DFT results

- scheelite-type LuVO4 (I4_1/a, no. 88): HSE06 with spin-orbit coupling where it matters, at 300 K conduction-band DOS effective mass from HSE06 2.57 m_0
- CaB2C6 (Amm2, no. 38): r2SCAN+rVV10 formation energy -0.20 eV/atom
- ZnSnAsP(121) (I2_12_12_1, no. 24): DFT-r2SCAN surface energy σ 0.77 J/m^2
- Pt2Cu (Pnma, no. 62), C interstitial: DFT-r2SCAN volume change on inserting one C atom 8.9 Å3, change in the cell's net magnetic moment due to a single carbon interstitial 0.00 μ_B
- HfGaGe (Cmcm), (021) surface: DFT-r2SCAN surface energy σ 1.38 J/m^2
- BaBiO2(NO3) (Cm, no. 8): r2SCAN+rVV10 volume per atom 16.1 Å³ per atom
- Ta2V3Ru (P63/mmc): r2SCAN+rVV10 bulk elastic modulus 239 GPa
- Rh5Ga2Si (Pbam, no. 55): DFT-r2SCAN formation energy -0.67 eV/atom
- Ni5Pd3 (P4/mmm), (001) surface: the study of adsorption in HSE06 (starting from r2SCAN's structures) (remark: on one of two sides that nearly tie) E_ads of OH (HSE06) 0.77 eV, E_ads(Cl) from HSE06 -0.80 eV, ΔE_ads(Cl) − ΔE_ads(OH) (HSE06) -1.567 eV
- LaNi2GeAs (P4/nmm, no. 129): DFT-r2SCAN crystallographic density D_x 7.94 g cm⁻³, energy above the convex hull of competing phases 37 meV atom⁻¹, cohesive energy E_c 4.85 eV/atom, electronic density of states at the Fermi level N(E_F) 0.48 per eV per atom
- InGeTe3 (P-31m, no. 162): DFT-r2SCAN net spin moment 0.00 μB/atom
- Fe4Al3Si(101) (I4/mmm, no. 139): DFT-r2SCAN surface energy σ 1.60 J/m^2